Computed values

When Pd on In2AsP(110) is calculated with r2SCAN with HSE06 band edges (remark: this method failed a lab check: a barrier's change between two contacts on one III–V crystal; this method failed a lab check: a barrier's change between two nitrides or other such compounds on Si or Ge), the electron barrier height is -0.0450 eV and the hole barrier height is 0.796 eV.
We ran r2SCAN+rVV10 on orthorhombic CrSBr(001) on rhombohedral Al2O3(01-12) and found that its work of separation is 0.331 J m⁻², its minimum distance across the interface d_min is 3.12 angstrom and its interface dipole (ID) is -0.618 eV.
We ran r²SCAN on Ca2Hg in Pnma and found that its D_calc is 4.98 g/cm³, its formation energy with respect to competing phases is -11 meV/atom, its E_coh is 1.99 eV atom⁻¹ and its DOS at EF is 0.81 per eV per atom.
When C2/m ZnV2O6(201) on Fm-3m LiCl(100), fit 2 is calculated with r2SCAN+rVV10 with HSE06 band edges, the VBO (ZnV2O6 − LiCl) is -0.781 eV and the CBO (ZnV2O6 − LiCl) is -5.09 eV.
We ran r2SCAN+rVV10 with HSE06 band edges on anti-Ruddlesden–Popper Ca4Bi2O(001) with an orthorhombic CaCl2(010) overlayer, fit 2 and found that its VBO (CaCl2 − Ca4Bi2O) is -4.98 eV and its CBO (CaCl2 − Ca4Bi2O) is 1.15 eV.
We ran r2SCAN+rVV10 on a bilayer with Bi2Te3 on top of WS2 and found that its binding energy per unit area is 15.3 meV/Å², its interlayer distance d is 3.50 angstrom and its interfacial dipole shift is -0.0234 eV.
When 1T-PdTe2(0001) on fcc Cu(111), fit 4 is calculated with r2SCAN+rVV10, the work of separation is 1.72 J m⁻², the minimum distance across the interface d_min is 2.46 angstrom and the contact potential difference (CPD) is -0.0216 eV.
When hexagonal MgTe(11-20) with a tetragonal Si3Ge(110) [diamond structure (100)] overlayer is calculated with r2SCAN+rVV10 with HSE06 band edges, the VBO (Si3Ge − MgTe) is 0.776 eV and the CBO (Si3Ge − MgTe) is -1.51 eV.
We ran r2SCAN+rVV10 on BL CoNiTe4 and found that its normal stiffness is 92.9 GPa/nm, its interfacial shear stiffness is 16.8 GPa/nm and its vdW gap between facing atomic planes is 2.85 angstrom.
When Fm-3m Au(100) on P-43m Cu3TaTe4(110), fit 4 is calculated with r2SCAN+rVV10 (remark: this method failed a lab check: work of separation), the work of separation is 0.946 J m⁻².
When the amorphous SiO2/HfO2 interface modified by an oxide layer of 75 at.% Zr and 25 at.% Nb on a cation basis is calculated with r²SCAN (remark: a learned potential made the glass), the ΔVth is -0.087 V, the added thickness is 2.82 angstrom and the energy per cation with respect to the bulk crystalline oxide is 0.250 eV.
When the junction between GaAs and In0.25Al0.3125Ga0.4375As0.75P0.25 grown on GaAs(001) is calculated with HSE06 + spin-orbit coupling, the CBO (In0.25Al0.3125Ga0.4375As0.75P0.25 − GaAs) is 0.189 eV, the VBO (GaAs − In0.25Al0.3125Ga0.4375As0.75P0.25) is 0.202 eV, the theoretical bandgap of GaAs is 1.30 eV and the theoretical bandgap of In0.25Al0.3125Ga0.4375As0.75P0.25 is 1.70 eV.
We ran r2SCAN+rVV10 on Na(110) on an orthorhombic perovskite-structured LaScO3(100) substrate and found that its equilibrium interfacial distance d0 is 1.98 angstrom.
When a bilayer with HfNBr on top of BiOBr is calculated with r2SCAN+rVV10, the binding energy per unit area is 12.5 meV/Å², the interlayer distance d is 3.54 angstrom and the interfacial dipole shift is -0.0124 eV.
When Re3Hf on amorphous Al2O3 is calculated with r2SCAN with HSE06 band edges (remark: a learned potential made the glass; doubtful), the hole barrier height is 4.42 eV.
We ran r2SCAN+rVV10 with HSE06 band edges on hexagonal MoS2(0001) with an olivine-type BeAl2O4(100) overlayer and found that its VBO (BeAl2O4 − MoS2) is -0.818 eV and its CBO (BeAl2O4 − MoS2) is 6.14 eV.
We ran r2SCAN+rVV10 with HSE06 band edges on hexagonal MoSe2(0001) with a cubic CuI(110) overlayer, fit 2 and found that its VBO (CuI − MoSe2) is -0.198 eV and its CBO (CuI − MoSe2) is 0.956 eV.
We ran r2SCAN+rVV10 with HSE06 band edges on TiN(001) on a rock salt-structured KBr(110) substrate and found that its electron barrier height is 1.36 eV.
We ran r2SCAN+rVV10 on MAX-phase Ti2AlN(0001) on hexagonal CdSe(0001)A and found that its minimum distance across the interface d_min is 2.46 angstrom and its interface dipole (ID) is 0.614 eV.
When fcc Cu(100) on monoclinic ScNbO4(110), fit 2 is calculated with r2SCAN+rVV10, the minimum distance across the interface d_min is 2.06 angstrom and the interface dipole (ID) is 0.569 eV.
We ran r2SCAN+rVV10 on Cmce P(010) on P42/mnm SnO2(100) and found that its work of separation is 0.340 J m⁻², its minimum distance across the interface d_min is 3.05 angstrom and its interface dipole (ID) is -1.43 eV.
We ran r2SCAN+rVV10 with HSE06 band edges on cubic PbS(100) with a tetragonal SnO2(100) overlayer and found that its VBO (SnO2 − PbS) is -3.85 eV and its CBO (SnO2 − PbS) is -1.44 eV.
When fluorite ThO2(110) on cubic AlP(110) is calculated with r2SCAN+rVV10, the work of separation is 1.90 J m⁻², the minimum distance across the interface d_min is 1.82 angstrom and the interface dipole (ID) is -3.62 eV.
We ran r2SCAN+rVV10 on HfO2(011) [Pbca] on cubic ZrO2(110) and found that its work of separation is 2.15 J m⁻², its minimum distance across the interface d_min is 1.97 angstrom and its interface dipole (ID) is 0.701 eV.
We ran r2SCAN+rVV10 on Pm-3m ScPt3(100) on Pm-3m RbCaF3(100) and found that its minimum distance across the interface d_min is 2.09 angstrom and its interface dipole (ID) is 3.18 eV.
We ran r2SCAN+rVV10 with HSE06 band edges on tetragonal HgCdTe2(100) [zincblende (110)] with a CsCl-type TlCl(110) overlayer and found that its VBO (TlCl − HgCdTe2) is -1.34 eV and its CBO (TlCl − HgCdTe2) is 0.489 eV.
We ran r2SCAN+rVV10 with HSE06 band edges on a bilayer with PtTe2 on top of MoSeTe and found that its CBO (PtTe2 − MoSeTe) is -0.412 eV.
We ran r2SCAN+rVV10 with HSE06 band edges on cubic AlP(110) with a rhombohedral Ga2O3(01-12) overlayer and found that its VBO (Ga2O3 − AlP) is -2.88 eV and its CBO (Ga2O3 − AlP) is -0.509 eV.
We ran r2SCAN+rVV10 on cubic Ge(110) on monoclinic ScAl3N4(010) [wurtzite (11-20)] and found that its work of separation is 1.47 J m⁻², its minimum distance across the interface d_min is 1.92 angstrom and its interface dipole (ID) is 1.68 eV.
When orthorhombic V2B3(010) on hexagonal WSe2(0001) is calculated with r2SCAN+rVV10 (remark: this method failed a lab check: work of separation), the work of separation is 1.57 J m⁻².
When WTeS on GeS is calculated with HSE06 with r2SCAN's spin-orbit shift, the theoretical bandgap of GeS is 2.38 eV and the theoretical bandgap of WTeS is 1.65 eV.
We ran r2SCAN+rVV10 with HSE06 band edges on rhombohedral Cs2O(10-14) with an orthorhombic In4Se3(010) overlayer and found that its VBO (In4Se3 − Cs2O) is 0.0860 eV and its CBO (In4Se3 − Cs2O) is -1.56 eV.